Computed values

crystal	space group	system	theory	remark	result
beta-Si3N4	P63/m	complex formed by hydrogen at an interstitial site and a phosphorus-on-silicon substitution, +1 charge state, S = 1/2, symmetry close to C1	DD-PBE0 on HSE06 geometries	this charge is never the stable one	net spin on all the H atoms 0.81 electrons; net spin on all the N atoms 0.18 electrons; net spin on all the P atoms 0.00 electrons; net spin on all the Si atoms 0.00 electrons
m-HfO2	-	complex formed by hydrogen at an interstitial site and a magnesium-on-hafnium substitution, 0 charge state, S = 1/2, symmetry close to C1	DFT-HSE06	this charge is never the stable one	net spin on all the H atoms 0.00 electrons; net spin on all the Hf atoms -0.03 electrons; net spin on all the Mg atoms 0.00 electrons; net spin on all the O atoms 1.03 electrons